Computed values

Compound & Functional & Elastic modulus C$_{33}$ [GPa] & Elastic modulus C$_{44}$ [GPa] & Elastic modulus C$_{66}$ [GPa] \\
\hline
zinc blende AlP & r2SCANh & 140 & 68.0 & 68.0 \\